{"formula": "cubic Cu5ZnO8", "sg": "F-43m", "xc": "DFT (r2SCAN)", "formation energy per atom [eV/atom]": -0.78}
{"formula": "rhombohedral PdPt2In4", "sg": "R-3m", "xc": "DFT (r2SCAN)", "formation energy per atom [eV/atom]": -0.53}
{"formula": "orthorhombic Y2InSbO7", "sg": "Imma", "xc": "DFT (r2SCAN)", "formation energy per atom [eV/atom]": -2.77}
{"formula": "BiPdPtO6", "sg": "P-31c", "xc": "DFT (r2SCAN)", "formation energy per atom [eV/atom]": -0.74}
{"formula": "monoclinic Hf2Pd4Au3", "sg": "C2/m", "xc": "DFT (r2SCAN)", "formation energy per atom [eV/atom]": -0.67}
{"formula": "monoclinic BaSbAs2", "sg": "C2/m", "xc": "r²SCAN+rVV10", "formation energy per atom [eV/atom]": -0.78}
{"formula": "hexagonal La3RhIn5", "sg": "P-62m", "xc": "DFT (r2SCAN)", "formation energy per atom [eV/atom]": -0.74}
{"formula": "triclinic C13H16N4OS", "sg": "P-1", "xc": "r²SCAN+rVV10", "formation energy per atom [eV/atom]": -0.08}
{"formula": "hexagonal TbYH2I4", "sg": "P-6m2", "xc": "r²SCAN+rVV10", "formation energy per atom [eV/atom]": -1.40}
{"formula": "monoclinic Mo3MnB4", "sg": "Pm", "xc": "DFT (r2SCAN)", "formation energy per atom [eV/atom]": -0.48}
{"formula": "Cs3Hg2Br5Cl2", "sg": "I4/mmm", "xc": "r²SCAN+rVV10", "formation energy per atom [eV/atom]": -1.40}
{"formula": "monoclinic KNiAs", "sg": "C2/m", "xc": "r²SCAN+rVV10", "formation energy per atom [eV/atom]": -0.41}